Computed values

* clean rutile TiO2(110), surface Ti atom (bonded to 5 O, and to N of the adsorbate; 1.2 Å below the adsorbate-free surface's top heavy atom; one of 2 alike) beside reacted Hf(NMe2)4 (split into C6H18HfN3 (on O and Ti) and C2H6N (on Ti)), at a coverage of 0.87/nm²: r2SCAN ΔSCF on r2SCAN+rVV10 geometries (remark: its lab check passed, but had no case like this; its calibration, in a metal, may not carry over; other products may be lower; less sure, as electrons probably drifted into a level that the hole pulls down; less sure for a transition metal in a compound) Ti 2p3/2 core-level binding energy (CLBE, from the surface's pre-adsorption vacuum level, aligned to one measured peak) 463.77 eV
* pristine titanium (0001) substrate, surface Ti atom (bonded to 9 Ti, and to 2 Cl of the adsorbate; 0.2 Å above the adsorbate-free surface's top heavy atom) beside reacted HfCl4 (split into Cl2Hf (on Ti) and 2 × Cl (on Ti)), at a coverage of 0.84/nm²: RPBE ΔSCF on r2SCAN+rVV10 geometries (remark: its lab check passed, but had no case like this; other products may be lower) Ti 2p3/2 BE (vs. E_F, one-point calibration to experiment) 453.85 eV, binding energy offset of the titanium 2p3/2 photoemission peak from the substrate's own peak 0.12 eV
* clean TiN(100) surface, surface Ti atom (bonded to H and 5 N; 0.1 Å above the adsorbate-free surface's top heavy atom) beside the adsorbed product of the step SiH4 → SiH3* + H*, at a coverage of 0.86/nm²: RPBE ΔSCF on r2SCAN+rVV10 geometries (remark: its lab check passed, but had no case like this; the program warned about the relaxation's electronic state; its calibration, in a metal, may not carry over; the product may have lower forms) Ti 2p3/2 BE (vs. E_F, one-point calibration to experiment) 454.94 eV
* clean (001) face of TiSi2 in the C54 structure, surface Ti atom (bonded to 7 Si, and to O of the adsorbate; 0.1 Å above the adsorbate-free surface's top heavy atom) beside intact adsorbed SiMe3(OMe), at a coverage of 0.64/nm²: r2SCAN ΔSCF on r2SCAN+rVV10 geometries (remark: its lab check passed, but had no case like this; the thin slab distorts; the surface is metastable, as it has a lower form; its calibration, in a metal, may not carry over; at best metastable, as a reacted form is lower; a bond of the surface opens) Ti 2p3/2 BE (vs. E_F, one-point calibration to experiment) 454.10 eV